r²SCAN+rVV10 predicts that monoclinic Bi2Cs3 (C2/c, no. 15) has a reflectance (450 nm) of 31 %, a reflectance (550 nm) of 25 %, a reflectance (633 nm) of 22 % and a reflectance (650 nm) of 21 %.
r²SCAN predicts that tetragonal Ru2WV3 (P4/mmm, no. 123) has a reflectance (450 nm) of 61 %, a reflectance (550 nm) of 60 %, a reflectance (633 nm) of 59 % and a reflectance (650 nm) of 59 %.
r²SCAN gives tetragonal Zn2IrNi (P4/mmm, no. 123) a reflectance (450 nm) of 59 %, a reflectance (550 nm) of 58 %, a reflectance (633 nm) of 59 % and a reflectance (650 nm) of 59 %.
r²SCAN+rVV10 gives triclinic AsTe (P-1, no. 2) a reflectance (450 nm) of 43 %, a reflectance (550 nm) of 40 %, a reflectance (633 nm) of 43 % and a reflectance (650 nm) of 43 %.